When mercury telluride (P63/mmc) (pressure: 0.5 GPa) is calculated with HSE06 hybrid DFT (remark: doubtful: it relaxed to a cell whose proportions differ from the given one's by over 8%), the density of electronic states g(E) within roughly 0.2 eV on either side of the Fermi level is 0.221 states/eV per atom and the mean carrier speed at the Fermi energy is 1.816 10⁵ m/s.